Calculated properties

- AlH(CH3)2* → Al(CH3)2* + H* on Al/Ni-terminated NiAl(110): optB88-vdW//rev-vdW-DF2 (remark: this method puts whole depositions too far uphill) ΔE of reaction with adsorbates at infinite separation -0.07 eV
- OH-terminated amorphous SiO2 (4.1 OH nm⁻²), reaction [C4H12NSi]* + Mo(cht)(CO)3 → [C4H12NSi]Mo(cht)(CO)2* + CO (Mo(cht)(CO)3 = tricarbonyl(cycloheptatriene)molybdenum) at a full inhibitor layer of bis(dimethylamino)dimethylsilane (bound by SiMe2(NMe2)2 + H* → SiC4H12N* + C2H7N; 2.1 per nm²), 1.45 nm² cell: ωB97M-V//r2SCAN+rVV10 (remark: not checked against measurements; one patch of a glass that a learned potential made; the reference layer relaxed to a lower form; the slab has a lower form) reaction energy from the separated reactants to the adsorbed products 0.23 eV, energy of the separated products relative to the separated reactants 0.35 eV
- TaN(10-11) surface reaction Ta(NH3)Br3* → Ta(NH2)Br3* + H* (ε phase, N-terminated slab): rev-vdW-DF2 (remark: this method puts whole depositions too far uphill) ΔE of reaction with adsorbates at infinite separation -1.14 eV
- Mo(OH)Cl3* → MoCl3* + OH* on Mo(110): optB88-vdW//rev-vdW-DF2 (remark: this method puts whole depositions too far uphill) ΔE of reaction with adsorbates at infinite separation 0.41 eV
- the reaction Ti(CH3)(NH2)Cl3* + H* → Ti(NH2)Cl3* + CH4* on N/Ti-terminated TiN(100): optB88-vdW//rev-vdW-DF2 (remark: this method puts whole depositions too far uphill) ΔE of reaction with adsorbates at infinite separation -1.42 eV
- OH-terminated amorphous TiO2 (4.1 OH nm⁻²), reaction O-H* + HfCp(OMe)3 → O-Hf(C5H5)(OMe)2* + MeOH (HfCp(OMe)3 = (cyclopentadienyl)trimethoxohafnium), 1.46 nm² cell: rev-vdW-DF2//r2SCAN+rVV10 (remark: not checked against measurements; one patch of a glass that a learned potential made) reaction energy from the separated reactants to the adsorbed products -2.03 eV, energy of the separated products relative to the separated reactants -0.86 eV, ΔE_des (gaseous product) 1.17 eV
- Cu(111) with its terrace covered by 1.1 Br per nm², etch step *CuBr + *Br → CuBr2(g) (the Cu is an adatom, and takes Br from the terrace), 0.88 nm² cell: rev-vdW-DF2//r2SCAN+rVV10 (remark: not checked against measurements; its electronic state is in doubt; the open-shell product is less sure) overall reaction energy to the desorbed products 2.90 eV, energy to desorb the gaseous product 2.96 eV
- reaction CH2CH* + O* → CH2C* + OH* on the Rh(211) surface: rev-vdW-DF2 (remark: not checked against measurements) ΔE of reaction with adsorbates at infinite separation -0.52 eV
- the reaction Ru(cod)(CO)3* + O* → Ru(cod)(CO)2* + CO2* on Ru(0001), cod: 1,5-cyclooctadiene: rev-vdW-DF2 (remark: this method puts whole depositions too far uphill; a ligand is bound by another atom than usual) ΔE of reaction with adsorbates at infinite separation 0.97 eV
- amorphous Al2O3 with 7.2 OH per nm², reaction [C2H5O]* + Hf(NMe2)4 → NMe2* + [C2H5O]Hf(NMe2)3 (Hf(NMe2)4 = tetrakis(dimethylamido)hafnium) at a full inhibitor layer of ethanol (bound by EtOH + OH* → C2H5O* + H2O; 5.4 per nm²), less one molecule per cell,, 1.11 nm² cell: ωB97M-V//r2SCAN+rVV10 (remark: not checked against measurements; one patch of a glass that a learned potential made; the separated products may be too high; the slab has a lower form) energy of the separated products relative to the separated reactants -0.05 eV
- Al(N(CH3)2)3 + RhCl3 → Al(N(CH3)2)3Cl + RhCl2 (all species adsorbed, RhAl(110), Al/Rh termination): RPBE//rev-vdW-DF2 (remark: this method puts whole depositions too far uphill) ΔE of reaction with adsorbates at infinite separation -0.34 eV
- reaction AlH(EtCp)* → AlH* + (EtCp)* on Al/Co-terminated CoAl(110): optB88-vdW//rev-vdW-DF2 (remark: this method puts whole depositions too far uphill) ΔE of reaction with adsorbates at infinite separation -0.08 eV